Calculated properties

With HSE06-D3(BJ) on r2SCAN+rVV10 geometries, we obtain for one Ar atom on free-standing monolayer 1H-MoSe2 with O in place of one Se of the upper face (in its physisorption well on the upper side) a calculated band gap at Γ for a periodic sheet of 81 atoms of 1.89 eV.

Calculations on one sulfur atom on free-standing monolayer hexagonal BN with a four-atom pore made by removing one N and its three neighbours (at the landing position) with r2SCAN+rVV10 (remark: bonds of the sheet break open) yield a calculated band gap at Γ for a periodic sheet of 68 atoms of 0.44 eV.

With HSE06-D3(BJ) on r2SCAN+rVV10 geometries, we obtain for one O₂ molecule on isolated monolayer h-BN perforated by a ten-atom, two-ring pore with 8 edge atoms each passivated by one H (the relaxed defect's two sides differ, and one is called the upper, chemisorbed) (remark: bonds of the sheet break open; the molecule pulls one of the sheet's atoms from its place; one such state, which may not be the lowest) a calculated band gap at Γ for a periodic sheet of 94 atoms of 5.46 eV.

Calculations on h-BN monolayer (free-standing) with a four-atom hole from one N and its three neighbours, 6 rim atoms each holding one H, plus one Br atom (permeation TS) with r2SCAN+rVV10 yield a calculated band gap at Γ for a periodic sheet of 74 atoms of 0.86 eV.

With r2SCAN+rVV10, we obtain for one Xe atom on free-standing monolayer h-BN with a triangular 16-atom hole (ten B and six N) whose 12 rim atoms are replaced by O (in its physisorption well on the upper side, the relaxed defect's two sides differing and one being called the upper) a calculated band gap at Γ for a periodic sheet of 112 atoms of 5.56 eV.